DFT results

With r2SCAN+rVV10, we obtain for Pt2Bi2Te (P21/m) a formation enthalpy of -0.23 eV/atom.
With r2SCAN+rVV10, we obtain for Rb4LiPa3S8 (R-3m) a number of electrons in occupied 4p states per Rb atom of 6.0, a band center ε_4p − EF of occupied Rb states of -12.59 eV, a number of electrons in occupied 6d states per Pa atom of 2.5, a number of electrons in occupied 5f states per Pa atom of 1.8, a band center ε_5f − EF of occupied Pa states of -1.40 eV and a number of electrons in occupied 3p states per S atom of 4.7.
With r²SCAN, we obtain for Pt6GaAl (P4/mmm) a formation enthalpy of -0.59 eV/atom.
Calculations on Tl2Ba2CaCu2O8 (TBCCO-2212) (I4/mmm) with HSE06 yield a calculated band-gap energy of 0.00 eV.
Calculations on BaPdZn2Ga (Imm2) with r²SCAN (remark: metallic, and in good metals electrons carry most of the heat) yield a ratio of bulk modulus to shear modulus of 3.35, a longitudinal wave speed cL of 3.26 km s⁻¹, a speed of sound (transverse waves) of 1.51 km s⁻¹, an average sound velocity of 1.70 km s⁻¹, a characteristic Debye temperature Θ of 181 K and a glass limit of κ_lat of 0.45 W/m·K.
With r2SCAN+rVV10, we obtain for CeYH2Br4 (P-6m2) a minimum cerium–hydrogen bond distance d_min of 2.27 angstrom, a minimum yttrium–hydrogen bond distance d_min of 2.27 angstrom, a minimum yttrium–bromine bond distance d_min of 2.94 angstrom and a minimum cerium–bromine bond distance d_min of 3.01 angstrom.
With r2SCAN+rVV10, we obtain for C10H10Cl4OTi2 (P21/c) a calculated direct band gap of 2.45 eV.
With r²SCAN, we obtain for Pd3PtB2 (Pm) an average interband contribution to Im(ε) in the 800–2500 nm range of 9.6.
Calculations on Th2Fe17H3 (R-3m) with r²SCAN yield a volume of 12.4 Å³ per atom.
With r²SCAN, we obtain for La2IrPdC (P4/mmm) an elastic stiffness C11 of 171 GPa, an elastic stiffness C12 of 57.7 GPa, an elastic stiffness C13 of 43.5 GPa, an elastic stiffness C33 of 404 GPa, an elastic stiffness C44 of 14.2 GPa and an elastic stiffness C66 of 33.1 GPa.
With r²SCAN, we obtain for La5Sn2Bi (I4/mcm) a N_5d(EF) of La in states/(eV·La atom) of 0.80, a N_4f(EF) of La in states/(eV·La atom) of 0.069, a N_5s(EF) of Sn in states/(eV·Sn atom) of 0.008, a N_5p(EF) of Sn in states/(eV·Sn atom) of 0.17, a N_6s(EF) of Bi in states/(eV·Bi atom) of 0.006 and a N_6p(EF) of Bi in states/(eV·Bi atom) of 0.060.
Calculations on YCr4Cm3O12 (Pm) with r2SCAN+U yield a volume of 11.4 Å³ per atom.